DFT results

Q: What does r2SCAN give for a Ga dangling bond (backed by two As and one O) near the interface of Al2O3 on cation-terminated In0.5Ga0.5As(001) (0.5 Å into the In0.5Ga0.5As from interface 1, the upper cation-terminated (001) face of In0.5Ga0.5As against Al2O3, total charge -1, reaction: Ga-H + H in a bond of the channel → bare Ga + H2) (remark: one path at one site in one model; the bonds that change differ from those named; not checked against measurements)?
A: The energy of the initial state relative to the neutral dangling bond alone, H2 in the gas and an electron at the conduction edge of In0.5Ga0.5As is 0.41 eV, the energy of the transition state relative to the neutral dangling bond alone, H2 in the gas and an electron at the conduction edge of In0.5Ga0.5As is 0.79 eV and the energy of the final state relative to the neutral dangling bond alone, H2 in the gas and an electron at the conduction edge of In0.5Ga0.5As is 0.52 eV.